Calculated properties

At the r2SCAN+rVV10 level, the rock-salt phase of Al0.67Sc0.33N containing 12.5 at.% Mg (cation basis) with a compensating N-site vacancy fraction of 4.17% (stress-free, one quasi-random Al26Sc16Mg6N46 cell) (remark: this method missed its lab check) shows an energy relative to the wurtzite phase of 3.4 meV per formula unit.
According to r2SCAN+rVV10, cubic rocksalt (B1) GaN doped with hafnium on 12.5% of the cation sites, charge-balanced by vacancies on 4.17% of the cation sites (stress-free, one quasi-random Ga40Hf6N48 cell) (remark: this method missed its lab check) has an energy relative to the wurtzite phase of 577.0 meV per formula unit.
At the DFT-r2SCAN level, the planar-constrained layered hexagonal phase of AlN with boron occupying entire c-axis columns at a cation fraction of 25% (stress-free, Al36B12N48 cell) (remark: not checked against measurements) shows an energy relative to the wurtzite phase of 337.0 meV per formula unit.
According to DFT-r2SCAN, NaCl-type Zn0.67Mg0.33O with Sr substituting 8.33% of the cations (stress-free, one quasi-random Zn28Mg16Sr4O48 cell) (remark: the same calculation in r2SCAN+rVV10 missed its lab check) has an energy relative to the wurtzite phase of 82.9 meV per formula unit.
According to r2SCAN+rVV10, NaCl-type AlN with Ga substituting 33.3% of the cations (stress-free, one quasi-random Al32Ga16N48 cell) (remark: this method missed its lab check) has an energy relative to the wurtzite phase of 539.8 meV per formula unit.
At the DFT-PBEsol level, cubic rocksalt (B1) AlN with strontium and tin substituting 4.17% and 4.17% of the cations, respectively (stress-free, one quasi-random Al44Sr2Sn2N48 cell) (remark: the same calculation in r2SCAN+rVV10 missed its lab check) shows an energy relative to the wurtzite phase of 307.4 meV per formula unit.
According to DFT-r2SCAN, calcium and zirconium co-doped zinc blende AlN, 8.33 at.% Ca and 8.33 at.% Zr on the cation sublattice (stress-free, one quasi-random Al40Ca4Zr4N48 cell) (remark: not checked against measurements) has an energy relative to the wurtzite phase of 62.1 meV per formula unit.
At the DFT (LDA) level, h-BN-like GaN with 12.5% Ge and 4.17% compensating vacancies on the cation sublattice, constrained to be planar (stress-free, one quasi-random Ga40Ge6N48 cell) (remark: not checked against measurements) shows an energy relative to the wurtzite phase of 415.4 meV per formula unit.
According to DFT-PBEsol, Al0.75Sc0.25N, layered hexagonal, buckling suppressed by constraint, Lu dopant on 12.5% of cation sites (stress-free, one quasi-random Al30Sc12Lu6N48 cell) (remark: not checked against measurements) has an energy relative to the wurtzite phase of 60.0 meV per formula unit.
At the HSE06 on r2SCAN+rVV10 geometries level, (Ca, Ti) co-doped layered hexagonal GaN with 8.33% Ca and 8.33% Ti on the cation sites, layers held flat (stress-free, one quasi-random Ga40Ca4Ti4N48 cell) (remark: not checked against measurements) shows an energy relative to the wurtzite phase of 359.2 meV per formula unit.
At the DFT-PBEsol level, h-BN-like Al0.75Sc0.25N with 18.8% Zr and 6.25% compensating vacancies on the cation sublattice, constrained to be planar (stress-free, one quasi-random Al24Sc12Zr9N48 cell) (remark: not checked against measurements) shows an energy relative to the wurtzite phase of 21.0 meV per formula unit.
At the r2SCAN+rVV10 level, NaCl-type Al0.75Sc0.25N with Lu substituting 8.33% of the cations (stress-free, one quasi-random Al32Sc12Lu4N48 cell) (remark: this method missed its lab check) shows an energy relative to the wurtzite phase of 154.8 meV per formula unit.
At the r2SCAN+rVV10 level, zinc and titanium co-doped zinc blende GaN, 16.7 at.% Zn and 16.7 at.% Ti on the cation sublattice (stress-free, one quasi-random Ga32Zn8Ti8N48 cell) (remark: not checked against measurements) shows an energy relative to the wurtzite phase of 0.9 meV per formula unit.
At the r2SCAN+rVV10 level, (Ca, Nb) co-doped layered hexagonal GaN with 4.17% Ca and 2.08% Nb on the cation sites, layers held flat (stress-free, one quasi-random Ga45Ca2NbN48 cell) (remark: not checked against measurements) shows an energy relative to the wurtzite phase of 424.0 meV per formula unit.
At the DFT-r2SCAN level, cubic rocksalt (B1) AlN with zinc and vanadium substituting 8.33% and 4.17% of the cations, respectively (stress-free, one quasi-random Al42Zn4V2N48 cell) (remark: the same calculation in r2SCAN+rVV10 missed its lab check) shows an energy relative to the wurtzite phase of 390.5 meV per formula unit.
According to DFT-PBEsol, the layered hexagonal polymorph of AlN (kept unbuckled) containing 2.08% magnesium in its cation sublattice and 2.08% oxygen in its anion sublattice (stress-free, one quasi-random Al47MgN47O cell) (remark: not checked against measurements) has an energy relative to the wurtzite phase of 174.4 meV per formula unit.